Computed values

N12-SX run on Mg2ZnO3 (Cmmm, no. 65), (010) surface, slab thickness = 19.1 Å finished: calculated smallest direct gap = 4.718 eV
HSE06 run on Be2HgZnS4 (Cm, no. 8), (010) surface, slab thickness = 3.7 Å finished: calculated smallest direct gap = 4.042 eV